DFT results

| Compound | Space group | Case | Method | Remark | Result |
|---|---|---|---|---|---|
| Co₂PtCu | P4mm, No. 99 | lattice fixed to that of Co₂NiCu | PBEsol | doubtful | magnetocrystalline anisotropy energy E_MCA (positive favors an easy axis) -0.015 meV atom⁻¹; uniaxial magnetocrystalline anisotropy constant Ku (positive for easy axis) -0.220 MJ/m³ |
| MnCoB₂ | Pmc2₁, No. 26 | pressurized to 2 GPa | LDA | doubtful | magnetocrystalline anisotropy energy E_MCA (positive favors an easy axis) 0.002 meV atom⁻¹; uniaxial magnetocrystalline anisotropy constant Ku (positive for easy axis) 0.042 MJ/m³; M_orb for the most magnetic atomic species 0.008 μ_B |
| Cr₅Ir | P4/mmm, No. 123 | +1.5% (001) biaxial strain | PBEsol | doubtful | magnetocrystalline anisotropy energy E_MCA (positive favors an easy axis) -0.187 meV atom⁻¹; uniaxial magnetocrystalline anisotropy constant Ku (positive for easy axis) -2.525 MJ/m³ |
| YFe₂Ge₂ | I4/mmm, No. 139 | - | PBEsol | doubtful | magnetocrystalline anisotropy energy E_MCA (positive favors an easy axis) -0.061 meV atom⁻¹; uniaxial magnetocrystalline anisotropy constant Ku (positive for easy axis) -0.633 MJ/m³ |